crystal	symmetry	case	functional	remark	result
Pt2Al3	P-3m1	Ru substituting for Pt, 1 in 18	DFT-HSE06	-	ΔE_sub 1.35 eV
AlSr2O3H	I4mm	neutral Sr vacancy defect (Vac_Sr) (next to 4 H and 5 O), 35-atom supercell	MVS	doubtful: the moment doesn't fit the electron count, so bands are partly filled on this k-mesh	total spin moment per cell 1.359 μB; largest local spin magnetic moment μ_spin 0.125 μB
CoPt5	Cmmm	(010) surface, 5.8 Å film	DFT-r2SCAN	doubtful	spin polarization around the Fermi energy -8.25 %
titanium tungsten nitride TiW3N4	Imm2	neutral N vacancy defect (Vac_N) (next to 2 Ti and 4 W), 32-atom supercell	r2SCAN+SOC	-	DOS near EF (about ±0.4 eV) 0.350 states/eV per atom
Ba2LaRuO6	R-3	Ge substituting for Ru, 1 in 4	DFT-PBEsol	not the ground state	ΔE_sub -1.53 eV
lead hafnate (010) surface	P21/m	d_slab = 8.6 Å	TASK	-	valence band maximum below the vacuum level 5.29 eV
CdTlFBr2	P21/m	ultrathin sheet, 2 monolayers	rev-vdW-DF2	-	cleavage energy Ecl 0.21 J m-2
SrPd2Sb2	P4/nmm	(100) surface, 9.3 Å film	r2SCAN+SOC	-	DOS near EF (about ±0.2 eV) 0.443 states/eV per atom
strontium nickel silicide Sr2NiSi3	Pmm2	Fe substitutional on Ni (Fe_Ni), 1-in-4 replacement	DFT-r2SCAN	-	DOS near EF (about ±0.4 eV) 0.371 states/eV per atom; spin polarization around the Fermi energy -0.16 %; total spin moment per cell 2.378 μB; largest local spin magnetic moment μ_spin 2.619 μB
HfTiSi4	Pmma	-	DFT-PBEsol	-	bulk modulus 140 GPa
yttrium rhodium germanide YRhGe	Pnma	(110) surface, d_slab = 5.4 Å	DFT-r2SCAN	-	surface energy σ 1.70 J m-2
lanthanum gallium aluminum oxide LaGa3Al4O12	Cm	-	DFT-r2SCAN	-	formation energy from the elements -2.76 eV per atom
potassium zinc phosphide KZnP	P63/mmc	(11-20) surface, d_slab = 4.0 Å	HISS	doubtful: it includes the strain energy of another functional's geometry	surface energy σ 0.49 J m-2
calcium rhodium phosphide Ca2Rh3P	R-3m	neutral Rh vacancy defect (Vac_Rh), 24-atom supercell	MN15-L	-	DOS near EF (about ±0.4 eV) 0.429 states/eV per atom
CaMg4Ag2 intermetallic	P42/mnm	(001) surface, d_slab = 4.5 Å	DFT (LDA)	doubtful	DOS near EF (about ±0.2 eV) 0.423 states/eV per atom
Mo2SeTe3	C2/m	-	DFT (LDA)	doubtful: it includes the strain energy of another functional's geometry	formation energy from the elements -0.39 eV per atom